At the binary-encounter-Bethe (BEB) theory on G0W0 levels//ωB97X-D3(BJ) level, gaseous AuCl3 (name: gold trichloride) (remark: not checked against measurements) shows a total ionization cross section at an incident electron energy of 12 eV of 0.216 Å², a total ionization cross section at an incident electron energy of 15 eV of 2.11 Å², a total ionization cross section at an incident electron energy of 20 eV of 5.85 Å², a total ionization cross section at an incident electron energy of 30 eV of 10.9 Å², a total ionization cross section at an incident electron energy of 50 eV of 14.9 Å² and a total ionization cross section at an incident electron energy of 70 eV of 15.7 Å².
At the DFT (PBEsol) level, the band of the antisymmetric C-H stretch of CH2 bonded to C and Mo (one mode per cell) at the reacting site after the step O-MoCl4* + BEt3 → O-MoEtCl3* + BEt2Cl (earlier: MoCl5 binds at O-H and loses Cl as HCl) on α-cristobalite SiO2(101) surface with 4.9 single silanol groups per nm² (A_cell = 1.6 nm²) (remark: such values missed their lab check in r2SCAN+rVV10; the product may have lower forms) shows a vibrational frequency in the harmonic approximation of 3085 cm-1.
According to HSE06 hybrid DFT, interstitial carbon near the 4H-SiC(0001)/Al2O3 interface (Al2O3/4H-SiC(0001) Si-face interface 1, 3.1 Å into the amorphous Al2O3, neighbours 1 Al, 2 O at q = +2 and 4 Al at q = -4) (remark: one site in one model; a metastable level; its depth differs with its charge; this method missed its lab check) has a position of the +2/+1 charge transition level relative to the valence-band maximum of 4H-SiC of 1.10 eV, an energy of the 4H-SiC CBM above the +2/+1 transition level of 2.03 eV, an ε(+2/+1) − E_VBM, a-Al2O3 of 3.00 eV, an E_CBM(a-Al2O3) − ε(+2/+1) of 2.44 eV, a position of the +1/0 charge transition level relative to the valence-band maximum of 4H-SiC of 0.99 eV and an energy of the 4H-SiC CBM above the +1/0 transition level of 2.14 eV.
At the LC-ωPBE-D3(BJ)/SMD//B3LYP-D4 with no outer waters level, the aqueous equilibrium [Sn(OH)4(H2O)2] + C10H16N2O8 ⇌ [Sn(C10H12N2O8)(H2O)2] + 4 H2O (ligand, in any protonation state: ethylenediaminetetraacetate) (remark: not checked against measurements, and ωB97M-V/SMD's mean absolute error on binding constants is 9.3 log units) shows a log K at 25 °C of 25.5.
At the DFT (PBEsol) level, w-GaN with 8.33% P on the anion sublattice (relaxed lattice, Ga48P4N44 simulation cell, single ferroelectric domain) (remark: not checked against measurements) shows an elastic modulus C11 of 313 GPa, an elastic modulus C12 of 118 GPa, an elastic modulus C13 of 86 GPa, an elastic modulus C33 of 353 GPa and an elastic modulus C44 of 84 GPa.
According to rev-vdW-DF2, the reaction SiHCl3* → SiHCl2* + Cl* on Si-terminated NbSi2(10-12) precovered with 11.7 F per nm² (1.53 nm² cell) (remark: the layer has a lower arrangement that the search missed; the barrier may be too high, as the path starts above the reactants' lowest state; the surface itself rearranges; counts from the reactant's rearranged layer; the top may be too high, as its layer is in a higher form than the reactant's; may include a further rebuilding of the surface) has a d_TS(Si-Cl), breaking bond of 2.33 angstrom, an imaginary frequency of the transition state (magnitude, rigid slab) of 121 cm-1, a Bader charge on the adsorbate in the transition state (net) of -0.19 e and an E_ZPE(TS) − E_ZPE(IS) of -0.03 eV.
At the r2SCAN meta-GGA level, S substituting for Al at the coincidence interface of NiAl(110) with N-terminated wurtzite AlN(000-1) (solute replacing Al, d = 1.8 Å from the interface plane, solute density 1/0.93 nm⁻², coincidence cell 8:11, twist 12.4°, ε(AlN) = 3.7%, -2.7%) (remark: not checked against measurements; an idealized interface, with no sites tried inside the AlN; the solute relaxes over 1 Å off that site) shows an impurity segregation energy with respect to a substitutional lattice site in bulk NiAl (negative if bound) of -1.33 eV.
According to r²SCAN+rVV10, layered hexagonal (held flat) GaN with Ca on 16.7% of the cation sites and Ti on 16.7% of the cation sites (clamped to the wurtzite phase's (0001) plane at +2% biaxial strain, one quasi-random Ga32Ca8Ti8N48 cell) (remark: not checked against measurements) has a lattice parameter a of 3.366 angstrom and a lattice constant c of 4.753 angstrom.
According to RPBE//rev-vdW-DF2, HCl on Si-terminated tetragonal WSi2(112) with 14.5 preadsorbed O atoms per nm² (lateral cell area: 1.24 nm²) (remark: the same calculation in rev-vdW-DF2 missed its lab check on clean surfaces; the surface itself rearranges; an adsorbed state may be short-lived; only a state on top of the layer, and a chemisorbed one may have been missed; the layer has a lower arrangement that the search missed; may include a further rebuilding of the surface) has an adsorption energy E_ads (negative = bound) of 0.04 eV.
According to r2SCAN meta-GGA, Ag diffusion along the Σ3(112)[1-10] symmetric tilt GB in fcc Rh (remark: this method missed its lab check) has an E_seg relative to the most stable bulk Rh site (negative = bound) of -0.37 eV.
According to r2SCAN meta-GGA, titanium incorporated on the molybdenum sublattice (TiMo) in 2H-molybdenum disulfide (P6_3/mmc, #194) (2H structure, lattice parameters fixed at measured values, net charge 0) (remark: such values missed their lab check, which had only other elements) has a mean initial-state S 2p binding energy shift of 6 atoms at 2.4 Å from the defect centre, relative to the pristine crystal of -0.57 eV, a mean initial-state Mo 3d binding energy shift of 6 atoms at 3.2 Å from the defect centre, relative to the pristine crystal of -0.22 eV and a mean initial-state S 2p binding energy shift of 3 atoms at 4.0 Å from the defect centre, relative to the pristine crystal of -0.15 eV.
At the r2SCAN meta-GGA level, an O atom (bonded to 2 Ga and 1 Zn; 3.13 Å from the defect) at an O vacancy (charge +2; the missing O was bonded to 3 Ga; nearest metals Ga at 1.7 Å, Ga at 2.4 Å, Ga at 2.7 Å, Ga at 2.9 Å and Ga at 3.2 Å) in amorphous Ga-Zn oxide (Ga:Zn = 5:1) (remark: not checked against measurements; a learned potential made the glass; without the cell's charged background, about 0.2 eV higher per unit of positive charge; with the core hole its sign may differ) shows an O 1s XPS binding energy shift (initial-state approximation) referenced to the mean of all O sites in the defect-free film of -0.12 eV and an initial-state oxygen 1s core-electron binding energy minus that of the same atom without the defect of 0.12 eV.